Simulation summary

## Al3NiAu2Zr2Hf [Amm2, No. 38]
HSE06 results
calculated bandgap energy: 0.00 eV

## barium gallate [Fd-3m, No. 227]
DD-RSH-CAM results
calculated bandgap energy: 4.19 eV

## AcZnPO [P4/nmm], (100) surface, 6.1 Å film
HISS results
calculated bandgap energy: 1.58 eV

## PtGeTe [Pca2_1, No. 29]
HSE03 results
calculated bandgap energy: 0.24 eV

## α-RuP4 [P21/c], (010) surface, 11.6 Å film
LDA results
calculated bandgap energy: 0.18 eV
measured: bulk RuP4 (r, CdP4 type, P21/c): band gap 0.38 eV (powder, 300 to 500 K, thermal gap, twice the resistivity activation energy, resistivity vs temperature)

## Sn4HfS9Se [Cm, No. 8]
HSEsol results
calculated bandgap energy: 1.34 eV

## SrMgZnGa2 [I-4m2]
HSE12s results
calculated bandgap energy: 0.00 eV

## AlInSc2N4(110) surface [P4/mmm, No. 123], slab thickness = 6.7 Å
HSE12 results
calculated bandgap energy: 1.72 eV

## CuAg9(110) surface [P4/m, No. 83], slab thickness = 18.0 Å
r2SCAN results
calculated bandgap energy: 0.00 eV

## Ni6GaAl5 [Cmmm], (010) surface, 12.2 Å film
HSE06 results
calculated bandgap energy: 0.00 eV

## ZnInScSe3(110) surface [Cmcm, No. 63], slab thickness = 11.2 Å
vdW-DF results
calculated bandgap energy: 1.74 eV

## Ga2AuPt, thin film exposing the (110) face, ≈9-Å-thick layer with the outermost Ga substituted by Zn, indices in the ordered crystal's lattice basis
r2SCAN results
calculated bandgap energy: 0.00 eV